Ta3CdP2S2 (R-3m); DFT (r2SCAN); V/N 18 Å3/atom